DFT results

1. CoHgNi₂ (P4/mmm, no. 123), in the CoNi₂Zn lattice: PET-OMat-S (machine-learned potential) bulk modulus 311 GPa
2. Ag₅Pd₄ (C2/m, no. 12): r2SCAN lattice constant a 8.918 Å, lattice constant b 4.038 Å, lattice constant c 8.488 Å, density 11.00 g/cm³, mean distance to the nearest neighbour 2.816 Å, β of the conventional cell 107.7 °
3. Hf₂PdSi₂ (C2/m, no. 12), in the Hf₂CoSi₂ lattice: PBEsol calculated band gap 0.00 eV
4. MnS2 (P63mc), -1.2% biaxial strain in the (0001) plane: rev-vdW-DF2 lattice constant a 3.259 Å, lattice constant c 11.35 Å, density 3.789 g/cm³, mean distance to the nearest neighbour 2.316 Å, shortest distance from Mn to its first shell of neighbours 2.314 Å, longest distance from Mn to its first shell of neighbours 2.319 Å; vs experimental value: unstrained MnS2 (hauerite, Pa-3): density 3.46 g/cm³ (from specific gravity)
5. CoNi₂Ru₅ (I4/mmm, no. 139), pressure: 4 GPa: LDA (VWN) density of states within about 0.2 eV of the Fermi level 1.224 states/eV per atom, spin polarisation near the Fermi level -7.16 %, largest spin moment on one atom 1.049 μB
6. LuO₄Ta (Cmc2₁, no. 36): r2SCAN hole mass (harmonic mean over directions) 1.836 m_e
7. CSe2 (R-3m): AFQMC cohesive energy 3.533 eV/atom
8. Mn6GaGe (P4/mmm), +1% biaxial strain in the (100) plane: HSE06 density of states within about 0.2 eV of the Fermi level 0.345 states/eV per atom, spin polarisation near the Fermi level 17.21 %, largest spin moment on one atom 4.542 μB